Simulation summary

We ran WC on cubic HgLiMgSb (F-43m) (remark: without LO-TO splitting) and found that its maximum zone-center phonon frequency (no LO-TO splitting) is 229 1/cm.